Calculated properties

* monoclinic MgAg8Sn2 (C2/m, No. 12), 119Sn Mössbauer spectrum: DFT-r2SCAN isomer shift at Sn nuclei (CaSnO3 or SnO2 standard) 2.23 mm/s, tin quadrupole splitting Δ -0.30 mm/s, EFG Vzz (Sn) 3.25 ×10²¹ V/m², EFG asymmetry parameter η at the Sn site 0.82